DFT results

* underdense amorphous InGaZnO4 of density 5.53 g/cm³, In atom (bonded to 4 O; 3.59 Å from the defect) at interstitial H (charge -1; as H on metal; nearest metals In at 1.8 Å, In at 2.3 Å, Ga at 3.2 Å, Zn at 3.5 Å and Ga at 3.5 Å): r²SCAN (remark: not checked against measurements; a learned potential made the glass; usually not the lowest form at this charge; without the cell's charged background, about 0.2 eV higher per unit of positive charge; with the core hole its sign may differ) initial-state In 1s binding-energy shift (relative to its element's mean in the defect-free film) -0.30 eV, initial-state In 1s binding-energy shift (relative to the same atom without the defect) -0.04 eV